Calculated properties

silicon carbide (P63mc), one B atom replacing one Si atom at the (3,1)-type single Shockley SF on (0001), 4H polytype, Zhdanov symbol read towards the Si-terminated face, charge state q = -1 by PBEsol on rescaled r²SCAN geometries (VASP) (remark: not checked against measurements; uncertain by about 0.005 eV from the potential step across the fault) → segregation energy (on the site nearest the fault plane, negative if bound, from the bulk's hexagonal site, from the side of the polar fault on which the guest's energy is lower) -0.010 eV, segregation energy (on the lowest site near the fault, negative if bound, from the bulk's hexagonal site, from the side of the polar fault on which the guest's energy is lower) -0.050 eV
copper (Fm-3m), Os substituting for Cu at an intrinsic stacking fault (ISF) on (111) by PBEsol on r²SCAN geometries (remark: not checked against measurements) → ΔE_seg (site adjacent to the fault plane, nearest position, negative = segregation favored) 0.043 eV, minimum segregation energy among sites near the fault, negative if attractive -0.017 eV
Ru (Fm-3m), V on Ru's site at the coherent twin boundary on (111) by RPBE on r²SCAN geometries (remark: not checked against measurements; the reference site may not be converged) → ΔE_seg (site adjacent to the fault plane, nearest position, negative = segregation favored) -0.106 eV
rhodium (Fm-3m), indium on the rhodium sublattice at the γ_us configuration for (111) slip by 1/6[11-2] by RPBE on r²SCAN geometries (remark: not checked against measurements) → ΔE_seg (site adjacent to the fault plane, nearest position, negative = segregation favored) -0.173 eV